Simulation summary

With rev-vdW-DF2, we obtain for the band of the wag of SiH2 bonded to Cl and Ge (one mode per cell) at the reacting site after the step SiH2Cl2(g) → SiH2Cl* + Cl* (at two bonded surface atoms (bare Ge and bare Ge)) on otherwise H-covered Si(110) (1.3 nm² cell) (remark: the product may have lower forms) a harmonic vibrational wavenumber ν̃ of 769 cm^-1.
Calculations on the band of the torsion of OH bonded to Si (the lower in wavenumber of 2 such; one mode per cell) at the reacting site after the step O-H* + HfCl4 → O-HfCl3* + HCl on amorphous SiO2 with 4.1 OH/nm² (lateral cell size 1.5 nm²) with rev-vdW-DF2 (remark: such values missed their lab check in r2SCAN+rVV10; one small patch, and a learned potential made the glass; the product may have lower forms; less sure, as it couples to atoms that were held) yield a harmonic vibrational wavenumber ν̃ of 420 cm^-1.